1. tetradymite-type Sb2Te2Se in R-3m, V(Se) (q = 0), Se-rich: r2SCAN+rVV10 formation energy 2.07 eV
2. In11TiMo12O48 in P1: r2SCAN+U formation energy -2.01 eV/atom